First-principles data

Formula & Case & Theory & Remark & Result \\
\hline
α-cristobalite SiO$_2$(101) slab terminated by 4.9 single Si–OH groups per nm² of surface & etch step (*O)SiF3 + NH3(g) → *OH + SiF3(NH2)(g) (NH3 breaking the last Si-O back bond; once the site has reacted with 2 HF), periodic slab with a lateral area of 1.63 nm² & HSE06-D3(BJ)//r2SCAN+rVV10 & - & calculated HOMO–LUMO gap of the thin slab before the step, including surface states 7.73 eV; slab valence band maximum (VBM) including surface states, relative to vacuum, before reaction -9.20 eV; slab LUMO energy vs. vacuum before the reaction step -1.47 eV; calculated electronic gap of the thin slab model at the TS geometry, counting surface states 6.70 eV; calculated band gap E$_g$ of the thin slab after reaction (surface states included, any gas-phase product removed) 7.45 eV; position of the slab's highest occupied electronic level after the step and loss of any gaseous product (vacuum level set to zero) -8.72 eV \\
Si(001)-2×1 with Cl termination & reaction BH3(g) + Cl* → BH2* + HCl(g) (exchange with a surface group; the two bonds swap partners) at a surface Si atom, periodic cell with a 2.36 nm² cross section & r2SCAN+rVV10 & its k-points omit Γ, so the gap may be too wide & calculated HOMO–LUMO gap of the thin slab before reaction (including surface states) 1.84 eV; calculated E$_{gap}$ (thin slab, incl. surface states, TS) 1.82 eV; calculated band gap of the thin slab after the reaction step (surface states included, any gas-phase product removed) 1.84 eV \\
Si0.5Ge0.5(100)-(2×1), with one H on each dimer atom & etch step (*Si)2Ge(OH)2 + H2O(g) + H2O(g) → (*Si)Ge(OH)3 + *SiH + H2O(g) (H2O breaking the Ge-Si back bond, with a second H2O as the proton's relay; once the site has reacted with 1 H2O), at the Ge that starts bonded to O at 1.79, O at 1.81, Si at 2.40 and Si at 2.41 Å, whose 2.40 Å bond breaks, 1.22 nm² cell & r2SCAN+rVV10 & its k-points omit Γ, so the gap may be too wide; one random arrangement of the alloy & calculated HOMO–LUMO gap of the thin slab before the step, including surface states 1.69 eV; calculated electronic gap of the thin slab model at the TS geometry, counting surface states 1.55 eV; calculated band gap E$_g$ of the thin slab after reaction (surface states included, any gas-phase product removed) 1.79 eV \\
bare bixbyite In2O3(111) & etch step CF4(g) → CF3 (on 1 O) + F (on 2 In) (CF4 breaking its C-F bond), 1.78 nm² cell & HSE06-D3(BJ)//r2SCAN+rVV10 & - & calculated HOMO–LUMO gap of the thin slab before the step, including surface states 2.35 eV; slab valence band maximum (VBM) including surface states, relative to vacuum, before reaction -7.22 eV; slab LUMO energy vs. vacuum before the reaction step -4.87 eV; calculated electronic gap of the thin slab model at the TS geometry, counting surface states 2.38 eV; calculated thin-slab band gap including surface states with the products adsorbed 2.38 eV \\
4H-SiC(0001) surface with each topmost Si atom capped by one OH & etch step (*C)3Si(OH) + HCl(g) → (*C)3SiCl + H2O(g) (HCl replacing OH), periodic slab with a lateral area of 0.98 nm² & HSE06-D3(BJ)//r2SCAN+rVV10 & on the hexagonally stacked one of this polytype's two terraces & calculated HOMO–LUMO gap of the thin slab before the step, including surface states 3.38 eV; slab valence band maximum (VBM) including surface states, relative to vacuum, before reaction -6.29 eV; slab LUMO energy vs. vacuum before the reaction step -2.91 eV; calculated band gap E$_g$ of the thin slab after reaction (surface states included, any gas-phase product removed) 3.37 eV; position of the slab's highest occupied electronic level after the step and loss of any gaseous product (vacuum level set to zero) -6.46 eV; lowest unoccupied energy level of the slab relative to vacuum after the reaction step and removal of any gaseous product -3.09 eV \\
a-InGaZnO$_4$ slab with a surface OH concentration of 6.9 per nm² & reaction O-H* + AlMe2(OiPr) → O-AlMe(OiPr)* + CH4 (first ligand exchange), periodic cell with a 1.16 nm² cross section & HSE06-D3(BJ)//r2SCAN+rVV10 & one patch of a glass that a learned potential made & calculated HOMO–LUMO gap of the thin slab before reaction (including surface states) 3.01 eV; highest occupied orbital energy E$_{HOMO}$ of the unreacted slab (vacuum level at zero) -6.69 eV; energy of the slab's lowest unoccupied state relative to the vacuum level before reaction -3.68 eV; calculated band gap of the thin slab after the reaction step (surface states included, any gas-phase product removed) 2.94 eV; top of the slab's occupied states referenced to vacuum after the step once any gaseous product has left -6.57 eV; slab LUMO energy relative to vacuum after the reaction step (any gaseous product removed) -3.63 eV \\
clean TiO$_2$ anatase (101) & etch step *TiBr + HBr(g) → *TiBr-Br + H (on 1 O) (HBr splitting its H-Br bond; once the site has reacted with 1 HBr), periodic slab with a lateral area of 1.16 nm² & HSE06-D3(BJ)//r2SCAN+rVV10 & - & calculated HOMO–LUMO gap of the thin slab before the step, including surface states 2.89 eV; slab valence band maximum (VBM) including surface states, relative to vacuum, before reaction -7.79 eV; slab LUMO energy vs. vacuum before the reaction step -4.91 eV \\
β-Si$_3$N$_4$(0001) slab capped with 6.0 NH$_2$/nm² and 6.0 NH/nm² & etch step (*N)2(*NH)Zr(NH2) + HCl(g) → (*N)2(*NH)ZrCl + NH3(g) (HCl replacing NH2; Zr in place of the reacting Si atom; the site also has a dative bond to *NH), periodic slab with a lateral area of 1.50 nm² & r2SCAN+rVV10 & - & calculated HOMO–LUMO gap of the thin slab before the step, including surface states 3.66 eV; calculated band gap E$_g$ of the thin slab after reaction (surface states included, any gas-phase product removed) 3.73 eV \\
4H-SiC(0001) surface covered with H atoms & neutral As atom on Si's site, periodic cell with a 0.98 nm² cross section & HSE06-D3(BJ)//r2SCAN+rVV10 & its k-points omit Γ, so the gap may be too wide & calculated gap of the thin slab with its surface states (with As in the top atomic layer, without that site's H) 3.67 eV; highest occupied level of the slab (with As in the top atomic layer, without that site's H, relative to vacuum) -6.57 eV; lowest unoccupied level of the slab (with As in the top atomic layer, without that site's H, relative to vacuum) -2.90 eV \\
a-Al$_2$O$_3$ with a surface fluorine concentration of 7.2 at./nm² & etch step HF(g) → F (on 1 Al) + H (on 1 O) (HF splitting its H-F bond, starting over Al and O), periodic slab with a lateral area of 1.11 nm² & HSE06-D3(BJ)//r2SCAN+rVV10 & one patch of a glass that a learned potential made; the product has a lower form; the surface is metastable, as it has a lower form & calculated thin-slab band gap including surface states with the products adsorbed 5.68 eV \\
clean InP(110) & reaction PH2C(CH3)3(g) → PHC(CH3)3* + H* (dissociative adsorption; PHC(CH3)3 goes to the In atom and H to the P atom) at two bonded surface atoms (bare In and bare P), 1.47 nm² cell & HSE06-D3(BJ)//r2SCAN+rVV10 & its k-points omit Γ, so the gap may be too wide & calculated HOMO–LUMO gap of the thin slab before reaction (including surface states) 2.37 eV; highest occupied orbital energy E$_{HOMO}$ of the unreacted slab (vacuum level at zero) -5.83 eV; energy of the slab's lowest unoccupied state relative to the vacuum level before reaction -3.46 eV; calculated E$_{gap}$ (thin slab, incl. surface states, TS) 2.40 eV; calculated band gap of the thin slab with adsorbed products (surface states included) 2.38 eV \\
H-terminated Ge(111) (one H per surface Ge atom) & etch step (*Ge)3GeH + H2O(g) + H2O(g) → (*Ge)2GeH(OH) + *GeH + H2O(g) (H2O breaking the Ge-Ge back bond, with a second H2O as the proton's relay), periodic slab with a lateral area of 1.25 nm² & HSE06-D3(BJ)//r2SCAN+rVV10 & its k-points omit Γ, so the gap may be too wide & calculated HOMO–LUMO gap of the thin slab before the step, including surface states 1.82 eV; slab valence band maximum (VBM) including surface states, relative to vacuum, before reaction -4.86 eV; slab LUMO energy vs. vacuum before the reaction step -3.04 eV; calculated electronic gap of the thin slab model at the TS geometry, counting surface states 1.77 eV; calculated band gap E$_g$ of the thin slab after reaction (surface states included, any gas-phase product removed) 1.88 eV; position of the slab's highest occupied electronic level after the step and loss of any gaseous product (vacuum level set to zero) -4.73 eV \\
bare wurtzite ZnO(10-10) & etch step *Zn + *OH + HCl(g) → *Zn-Cl + H2O(g) (HCl turning OH into H2O; once the site has reacted with 1 HCl), 1.34 nm² cell & HSE06-D3(BJ)//r2SCAN+rVV10 & - & calculated HOMO–LUMO gap of the thin slab before the step, including surface states 2.53 eV; slab valence band maximum (VBM) including surface states, relative to vacuum, before reaction -6.88 eV; slab LUMO energy vs. vacuum before the reaction step -4.34 eV; calculated band gap E$_g$ of the thin slab after reaction (surface states included, any gas-phase product removed) 2.55 eV; position of the slab's highest occupied electronic level after the step and loss of any gaseous product (vacuum level set to zero) -7.06 eV; lowest unoccupied energy level of the slab relative to vacuum after the reaction step and removal of any gaseous product -4.51 eV \\
bare AlN(10-10) & etch step CHF3(g) → CF2 (near the surface, with no covalent bond to it) + F (on 1 Al) + H (on 1 N) (CHF3 breaking its C-F bond), 0.93 nm² cell & HSE06-D3(BJ)//r2SCAN+rVV10 & - & calculated HOMO–LUMO gap of the thin slab before the step, including surface states 3.89 eV; slab valence band maximum (VBM) including surface states, relative to vacuum, before reaction -6.34 eV; slab LUMO energy vs. vacuum before the reaction step -2.45 eV; calculated electronic gap of the thin slab model at the TS geometry, counting surface states 3.92 eV; calculated thin-slab band gap including surface states with the products adsorbed 3.84 eV \\
pristine (110) facet of rutile-phase SnO$_2$ & etch step HCl(g) → Cl (on 1 Sn) + H (on 1 O) (HCl splitting its H-Cl bond, starting over Sn and O), periodic slab with a lateral area of 1.29 nm² & HSE06-D3(BJ)//r2SCAN+rVV10 & sensitive to the slab's thickness & calculated HOMO–LUMO gap of the thin slab before the step, including surface states 2.39 eV; slab valence band maximum (VBM) including surface states, relative to vacuum, before reaction -8.66 eV; slab LUMO energy vs. vacuum before the reaction step -6.28 eV; calculated thin-slab band gap including surface states with the products adsorbed 2.42 eV \\
MgO(100) (clean surface) & etch step CF3I(g) → CF3 (on 2 Mg and 1 O) + I (on 2 Mg) (CF3I breaking its C-I bond), periodic slab with a lateral area of 1.41 nm² & HSE06-D3(BJ)//r2SCAN+rVV10 & - & calculated HOMO–LUMO gap of the thin slab before the step, including surface states 4.87 eV; slab valence band maximum (VBM) including surface states, relative to vacuum, before reaction -6.11 eV; slab LUMO energy vs. vacuum before the reaction step -1.24 eV; calculated electronic gap of the thin slab model at the TS geometry, counting surface states 2.07 eV; calculated thin-slab band gap including surface states with the products adsorbed 3.25 eV \\